Calculated properties

Formula  System  Theory  Remark  ⁶⁷Zn NMR quadrupolar coupling parameter C_Q [MHz]  Electric field gradient asymmetry parameter
a-InGaZnO$_{4}$ at a low density of 4.75 g/cm³  Zn atom (bonded to 3 O; 3.28 Å from the defect) at an O vacancy (charge +2; the missing O was bonded to 1 In and 2 Ga; nearest metals In at 2.5 Å, Ga at 2.6 Å, Ga at 2.8 Å, Zn at 3.3 Å and Zn at 3.3 Å)  r2SCAN  such values missed their lab check; a learned potential made the glass  51.4  0.24